HfFeNO (space group R3m)
functional: rSCAN
density of states within about 0.2 eV of the Fermi level: 0.448 states/eV per atom
mean Fermi velocity: 1.704 10⁵ m/s
spin polarisation near the Fermi level: -100 %
largest spin moment on one atom: 3.034 μB

BiGaO2Te (space group I4mm), same cell size and shape as BiInO2Te
functional: LDA
density of states within about 0.2 eV of the Fermi level: 0.257 states/eV per atom

DyCo2Si2 (space group I4/mmm)
functional: PBEsol
density of states within about 0.2 eV of the Fermi level: 1.434 states/eV per atom
spin polarisation near the Fermi level: -58.47 %
largest spin moment on one atom: 4.787 μB

In (space group Im-3m)
functional: AM05
density of states within about 0.2 eV of the Fermi level: 0.462 states/eV per atom
mean Fermi velocity: 15.17 10⁵ m/s
elastic constant C11: 40.24 GPa
elastic constant C12: 41.02 GPa
elastic constant C44: 10.81 GPa